Computed values

barium aluminum niobate (Ba2AlNbO6) (#225) by DFT-r2SCAN → max. polar LO freq. 675 1/cm
yttrium iron garnet (Y3Fe5O12) (#230) by r²SCAN+U and HSE06 → max. polar LO freq. 715 1/cm